DFT results

## monoclinic HfO2 (P21/c), vanadium (V, which isn't a vacancy) on Hf's site, net spin 2 μB at charge -1 and 3 μB at charge -2
HSE06 results
remark: such values missed their lab check
relaxation energy (charge -1, from the geometry of charge -2): 1.08 eV
Huang Rhys factor (charge -1, from the geometry of charge -2): 23
effective phonon energy (charge -1, along the -1/-2 configuration coordinate): 40 meV
relaxation energy (charge -2, from the geometry of charge -1): 1.13 eV
Huang Rhys factor (charge -2, from the geometry of charge -1): 26
effective phonon energy (charge -2, along the -1/-2 configuration coordinate): 37 meV